Compound	Symmetry	Case	Functional	Remark	Result
Gd2S3-type yttrium oxide	Pnma	positive charge carriers (holes)	r2SCAN + SOC	-	Seebeck coefficient S at T = 900 K and doping concentration 1e+18 cm⁻³ 846 uV/K; Seebeck coefficient S at T = 900 K and doping concentration 1e+19 cm⁻³ 647 uV/K; Seebeck coefficient S at T = 900 K and doping concentration 1e+20 cm⁻³ 449 uV/K; Seebeck coefficient S at T = 900 K and doping concentration 1e+21 cm⁻³ 250 uV/K
LaAsS	Pnma	positive charge carriers (holes)	HSE06 + SOC	-	Seebeck coefficient S at T = 900 K and doping concentration 1e+18 cm⁻³ -24 uV/K; Seebeck coefficient S at T = 900 K and doping concentration 1e+19 cm⁻³ 20 uV/K; Seebeck coefficient S at T = 900 K and doping concentration 1e+20 cm⁻³ 92 uV/K
CdZnTe2	I-42d	holes	r2SCAN + SOC	-	Seebeck coefficient S at T = 900 K and doping concentration 1e+18 cm⁻³ 615 uV/K; Seebeck coefficient S at T = 900 K and doping concentration 1e+19 cm⁻³ 418 uV/K; Seebeck coefficient S at T = 900 K and doping concentration 1e+20 cm⁻³ 229 uV/K; Seebeck coefficient S at T = 900 K and doping concentration 1e+21 cm⁻³ 90 uV/K
Zn2MoO7Te	P2_1	conduction electrons	r2SCAN + SOC	-	Seebeck coefficient S at T = 900 K and doping concentration 1e+18 cm⁻³ -789 uV/K; Seebeck coefficient S at T = 900 K and doping concentration 1e+19 cm⁻³ -591 uV/K; Seebeck coefficient S at T = 900 K and doping concentration 1e+20 cm⁻³ -393 uV/K; Seebeck coefficient S at T = 900 K and doping concentration 1e+21 cm⁻³ -200 uV/K
Hg2MgS3	Cmc2_1	positive charge carriers (holes)	r2SCAN + SOC	The undoped crystal's own electrons and holes change the coefficient by 10 μV/K or more up to 10¹⁸ per cm³ at 900 K, and the second set's often at heavier doping and lower temperature too. Those values hang on the gap, and on giving electrons and holes the same relaxation time. r2SCAN usually makes a gap too narrow. HSE06 gives these bands a gap of 1.74 eV	Seebeck coefficient S at T = 900 K and doping concentration 1e+18 cm⁻³ 727 uV/K; Seebeck coefficient S at T = 900 K and doping concentration 1e+19 cm⁻³ 546 uV/K; Seebeck coefficient S at T = 900 K and doping concentration 1e+20 cm⁻³ 350 uV/K; Seebeck coefficient S at T = 900 K and doping concentration 1e+21 cm⁻³ 167 uV/K
NaNbO2	P63/mmc	electrons	HSE06 + SOC	-	Seebeck coefficient S at T = 900 K and doping concentration 1e+18 cm⁻³ -830 uV/K; Seebeck coefficient S at T = 900 K and doping concentration 1e+19 cm⁻³ -632 uV/K; Seebeck coefficient S at T = 900 K and doping concentration 1e+20 cm⁻³ -434 uV/K; Seebeck coefficient S at T = 900 K and doping concentration 1e+21 cm⁻³ -240 uV/K
Na8SnSi6O18	R-3m	electrons	HSE06 + SOC	-	Seebeck coefficient S at T = 900 K and doping concentration 1e+18 cm⁻³ -543 uV/K; Seebeck coefficient S at T = 900 K and doping concentration 1e+19 cm⁻³ -347 uV/K; Seebeck coefficient S at T = 900 K and doping concentration 1e+20 cm⁻³ -163 uV/K
BeSiAsP	I2_12_12_1	positive charge carriers (holes)	r2SCAN + SOC	-	Seebeck coefficient S at T = 900 K and doping concentration 1e+18 cm⁻³ 661 uV/K; Seebeck coefficient S at T = 900 K and doping concentration 1e+19 cm⁻³ 470 uV/K; Seebeck coefficient S at T = 900 K and doping concentration 1e+20 cm⁻³ 279 uV/K; Seebeck coefficient S at T = 900 K and doping concentration 1e+21 cm⁻³ 118 uV/K